Formula & Space group & Case & Theory & Remark & Formation energy from the elements [eV per atom] \\
\hline
C$_{6}$H$_{18}$N$_{8}$O$_{6}$S$_{2}$ & P$\bar{1}$ & - & OFR2 & doubtful: it includes the strain energy of another functional's geometry & -0.50 \\
Ag1 Mo3 & Pm$\bar{3}$n & - & LDA & doubtful: it includes the strain energy of another functional's geometry & 0.36 \\
Ta3Co7FeAl & P3m1 & - & SevenNet-0 (machine-learned potential) & - & -0.27 \\
Ag1 In2 Pt3 & P4/mmm & - & r²SCAN & - & -0.34 \\
Au1 Ga3 Ge2 Sc3 & P$\bar{6}$2m & - & LDA & - & -0.68 \\
Zn2Hg2SSe3 & P3m1 & - & r²SCAN & - & -0.52 \\
Mo8 Ni2 Ta1 & C2/m & - & HSE06 & - & 0.18 \\
Ag1 Al1 Cd2 Se4 & P1 & ordered P1 structure with 50% unlike-atom pairs & AM05 & doubtful: it includes the strain energy of another functional's geometry & -0.51 \\